With DFT (r2SCAN), we obtain for Sc₂CuGe₂ (space group P4/mbm, no. 127) a Ge–Ge nearest-neighbor distance of 2.50 Å, a first-neighbor distance r(Cu–Ge) of 2.55 Å and a first-neighbor distance r(Sc–Ge) of 2.71 Å.